Calculated properties

## triclinic ordered GeSe0.25S0.75 (P-1), Sn dopant on a S site, ordered-alloy cell, site 2i, Ge coordination number 3, mean interatomic distance to these Ge atoms 2.43 Å
HSE results
remark: this charge state isn't settled
d_min(Sn–Ge), q = +3: 2.73 angstrom
Δr(Sn) from the lattice site, q = +3: 1.77 angstrom
d_min(Sn–Ge), q = 0: 2.67 angstrom
Δr(Sn) from the lattice site, q = 0: 0.08 angstrom
d_min(Sn–Ge), q = -1: 2.67 angstrom
Δr(Sn) from the lattice site, q = -1: 0.20 angstrom

## Ge4Se3S (P-1), Sn on S's site, an ordered alloy
r2SCAN+rVV10 results
d_min(Sn–Ge), q = -1: 2.68 angstrom
Δr(Sn) from the lattice site, q = -1: 0.22 angstrom
d_min(Sn–Ge), q = -2: 2.67 angstrom
Δr(Sn) from the lattice site, q = -2: 0.17 angstrom